Al2Y in Fd-3m, No. 227, 0.2 at.% Al-rich | r²SCAN + dilute-defect thermodynamics (remark: this method missed its lab check on diffusion in compounds; a lower path may exist) | total effective activation energy Q for diffusion by Y_i at 300 °C, sum of interstitial formation and migration terms 7.81 eV
amorphous SiO2 functionalized with 4.1 Si-CH3 groups per square nanometer, butanethiol adsorbed, cell footprint 1.45 nm², gas pressure set to 10 Pa | transition-state theory on ωB97M-V//r²SCAN+rVV10 (remark: not checked against measurements; one patch of a glass that a learned potential made; the slab may have a lower form) | log10 θeq of the intact molecule at 250 °C, neglecting reactions -7.2
the aqueous conversion of [Ti(C3H6NO2)(OH)3(H2O)] (distorted octahedral, singlet, ligand bound by 1 amine N and 1 carboxyl O) to [Ti(C3H7NO2)(OH)4] (trigonal bipyramidal, singlet, ligand bound by 1 carboxyl O, protonated at amine N), balanced by liquid water; ligand, in any protonation state: β-alaninate | PBE0-D3(BJ)/SMD//B3LYP-D4 with no outer waters (remark: not checked against measurements) | ΔG°(25 °C) -8.5 kJ mol⁻¹
NH3* + F* → NH2* + HF* on Mo(110) (7.1 F/nm² precoverage), cell cross-section 1.12 nm^2 | harmonic transition-state theory on rev-vdW-DF2 (remark: this method missed its lab check on clean surfaces' barriers; the layer rearranges into a higher form than its reference, and a lower one may exist) | log10 of the forward rate constant in site⁻¹ s⁻¹ at 200 °C and unit coverages 3.9 | log10 of the forward rate constant in site⁻¹ s⁻¹ at 300 °C and unit coverages 5.5 | log10 of the forward rate constant in site⁻¹ s⁻¹ at 400 °C and unit coverages 6.6
Si(100)-p(2×2) (clean, buckled dimers), Br atom (in Br3Ti; bonded to Ti) of reacted TiBr4 (split into Br3Ti (on Si) and Br (on Si)), adsorbed at a surface density of 0.85 × 10¹⁴ per cm² | r²SCAN ΔSCF on r²SCAN+rVV10 geometries (remark: not checked against measurements; other products may be lower; less sure, as electrons probably drifted into a level that the hole pulls down) | Br 3d5/2 core-electron binding energy shift (ΔCEBE) relative to Br bound to Ti in an isolated TiBr4 molecule -2.08 eV | Br 3d5/2 final-state shift (screening part only) vs. Ti-bonded Br in TiBr4(g) -1.85 eV
amorphous In-Ga-Zn-O (In:Ga:Zn = 1:4:1), Ga atom (neighbours O at 1.85, 1.87, 1.89, 2.00 and 2.17 Å; nearest metal Ga at 2.92 Å; 4.64 Å from the defect) at an O vacancy (charge +1; the missing O was bonded to 1 In, 2 Ga and 1 Zn; nearest metals Ga at 1.8 Å, In at 2.3 Å, Zn at 2.7 Å, Ga at 2.8 Å and Zn at 3.2 Å) | LAK on r²SCAN geometries (remark: not checked against measurements; a learned potential made the glass; the isotropic part lacks core polarization; this form is never the stable one in HSE06) | isotropic average Tr(A)/3 of the ⁶⁹Ga hyperfine tensor 140 MHz | ⁶⁹Ga principal HFCC (smallest in magnitude) 136 MHz | principal ⁶⁹Ga hyperfine coupling constant of intermediate magnitude 136 MHz | largest-magnitude principal value of the ⁶⁹Ga hyperfine tensor 148 MHz
OH-terminated m-HfO2(-111) (terminal OH: 2.3 nm⁻², bridging OH: 2.3 nm⁻²), surface Hf atom (bonded to 6 O, and to C of the adsorbate; 1.6 Å below the adsorbate-free surface's top heavy atom) beside intact adsorbed RuCp2, adsorbed at a surface density of 0.76 × 10¹⁴ per cm² | r²SCAN ΔSCF on r²SCAN+rVV10 geometries (remark: its lab check passed, but had no case like this; less sure for a transition metal in a compound) | initial-state component of the Hf 4f7/2 binding energy shift with respect to the substrate line 0.24 eV
amorphous In-Ga-Zn-O (In:Ga:Zn = 4:1:1), In atom (bonded to 6 O at 2.06 to 2.47 Å), defect-free, melt-quenched sample 4 | r2SCAN meta-GGA (remark: such values missed their lab check, which had only other elements; a learned potential made the glass) | indium-115 quadrupolar coupling C_Q 208 MHz | asymmetry ηQ of the quadrupole coupling tensor 0.17